Computed values

Crystal & Space group & Method & Volume [Å^3/atom] \\
\hline
Mn$_{2}$AlSi & #71 & PBEsol & 11.9 \\